Crystal & System & Method & Remark & Result \\
\hline
O-deficient site (V_O) with added S close to the a-HfO$_2$/a-InGaZnO$_4$ interface & depth in a-HfO$_2$ = 5.7 Å, relative to interface 1 & HISS & one site in one model; a metastable level in HSE06; the passivant doesn't stay bonded at the defect; includes a wider rearrangement of the stack; its depth differs with its charge; the same calculation in HSE06 missed its lab check & E$_t$ − E$_v$ (+5/+4), a-InGaZnO$_4$ 2.77 eV \\
N on O's site near the interface of amorphous Al2O3 on amorphous InGaZnO4 & 0.6 Å into the amorphous InGaZnO4 from interface 2, at a site bonded to 1 Al + 1 Ga + 1 In & HISS & one site in one model; a metastable level in HSE06; includes a wider rearrangement of the stack; not converged with the cell's size; an unsure charge correction; its depth differs with its charge; the same calculation in HSE06 missed its lab check & E$_t$ − E$_v$ (+5/+4), a-InGaZnO$_4$ 2.23 eV \\
N on O's site with added H near the interface of amorphous SiO$_2$ on amorphous InGaZnO$_4$ (model 2) & depth in a-InGaZnO$_4$ = 1.5 Å, relative to interface 1 & r²SCAN & one site in one model; a metastable level in HSE06; the glass itself may hold the carrier; the passivant doesn't stay bonded at the defect; a nearby site is lower; a lower state of another sort isn't counted; includes a wider rearrangement of the stack; an unsure charge correction; its depth differs with its charge; the same calculation in HSE06 missed its lab check & E$_t$ − E$_v$ (+5/+4), a-InGaZnO$_4$ 1.22 eV; E$_t$ − E$_v$ (+4/+3), a-InGaZnO$_4$ 0.73 eV \\